Simulation summary

| formula | case | functional | remark | calculated gap of the thin slab with its surface states (before the step) [eV] | highest occupied level of the slab (before the step, relative to vacuum) [eV] | lowest unoccupied level of the slab (before the step, relative to vacuum) [eV] | calculated gap of the thin slab with its surface states (at the transition state) [eV] | calculated gap of the thin slab with its surface states (after the step, with any gaseous product gone) [eV] | highest occupied level of the slab (after the step, with any gaseous product gone, relative to vacuum) [eV] |
|---|---|---|---|---|---|---|---|---|---|
| (2×1)-reconstructed Si(100) surface with each dimer atom capped by a single H | etch step (*Si)2(*SiH)Si• + HBr(g) → (*Si)2(*SiH)SiBr + H(g) (the dangling bond taking Br from HBr), 1.18 nm² surface cell | HSE06-D3(BJ)//r²SCAN+rVV10 | its k-points omit Γ, so the gap may be too wide | 1.47 | -5.29 | -3.82 | 1.97 | 2.10 | -5.71 |